First-principles data

## Ba2CeMnO5 (P21/c, #14)
r2SCAN+U results
theoretical band gap: 1.45 eV

## B2CoFe (120) surface (Pmn21, #31)
r2SCAN results
surface energy: 2.07 J/m2

## tetragonal tungsten bronze Ba3O15Ta5 (101) surface
r2SCAN results
surface energy: 1.05 J/m2

## MgS4Zn3 (P-43m, #215)
r2SCAN results
bulk modulus: 73 GPa

## Co2FeLi3O6 (C2/m, #12)
r2SCAN+U results
remark: the magnetic order is undecided
magnetic moment: 0.08 μB/atom

## Al2O5V (Cmcm, #63)
r2SCAN+rVV10 results
remark: the magnetic order is undecided
magnetic moment: 0.12 μB/atom

## Ba4GdCu3O9 (Pm-3n), (111) surface
r2SCAN results
surface energy: 1.15 J/m2

## Mg2O5W (Cmcm, #63)
r2SCAN results
shear modulus: 63 GPa
Young's modulus: 163 GPa